Simulation summary

monoclinic Br4Cl2NbTl2 [C2/m, monoclinic] by r²SCAN+rVV10 → effective mass mn* for electrons 18° away from the a axis 3.0 mₑ, electron effective mass me* at 18° from the (001) normal 6.3 mₑ, electron effective mass along the b axis 8.2 mₑ
triclinic C10H16N6S [P-1, triclinic] by r²SCAN+rVV10 → average Bader charge of C 0.43 e, average Bader charge of H 0.10 e, average Bader charge of N -0.97 e, average Bader charge of S -0.10 e